First-principles data

With r2SCAN+rVV10 with HSE06 band edges, we obtain for the orthorhombic Bi₂SiO₅(100)/rhombohedral Al₆Ge₅(10-11) heterojunction a valence band lineup (Bi₂SiO₅ measured from Al₆Ge₅) of -2.51 eV and a conduction band lineup (Bi₂SiO₅ measured from Al₆Ge₅) of 0.419 eV.
Calculations on the TiAl-terminated Ti₃AlN(001)–Ag(001) interface with r2SCAN+rVV10 yield a work of separation (WoS) of 2.40 J/m^2, a work of adhesion W_ad (at most 2γ_metal) of 2.40 J/m^2, a Young contact angle θ_Y of 31.5 deg and an interfacial distance of 2.26 Å.